First-principles data

| Crystal | Space group | System | Functional | Remark | Isotropic ²⁹Si hyperfine coupling a [MHz] | Axial ²⁹Si hyperfine coupling b (A∥ = a + 2b) [MHz] |
|---|---|---|---|---|---|---|
| 4H-SiC | P63mc | As on Si's site next to Cl on C's site, 4H polytype, charge +1, spin 1/2, on the hexagonal site of C and the hexagonal site of Si, about Cs symmetry, nucleus: Si with 4 C at 1.88 to 1.90 Å, 2.65 Å from the atom with the most spin, mean of 2 alike | HSE06 | the isotropic part lacks core polarization | -25.9 | -1.18 |
| diamond cubic Si | Fd-3m | Au on Si's site next to S on Si's site, charge 0, spin 1/2, about Cs symmetry, nucleus: Si with 3 Si at 2.32 to 2.36 Å and 1 Au at 2.38 Å, 2.38 Å from the atom with the most spin, mean of 2 alike | PBEsol on HSE06 geometries | the isotropic part lacks core polarization | -73.3 | -16.3 |
| zinc-blende SiGe | - | Tc dopant on a Si site (Tc(Si)), an ordered alloy, charge 0, spin 1/2, about D2d symmetry, nucleus: Si with 4 Ge at 2.40 Å, 7.85 Å from the atom with the most spin, mean of 8 alike | HSE06 | the isotropic part lacks core polarization | 0.68 | 0.15 |
| β-Si3N4 | P63/m | Ir on Si's site, charge -1, spin 1, about Cs symmetry, nucleus: Si with 4 N at 1.66 to 1.75 Å, 3.06 Å from the atom with the most spin, mean of 2 alike | DD-PBE0 on HSE06 geometries | the ground state is unsure; the isotropic part lacks core polarization | -11.5 | -0.74 |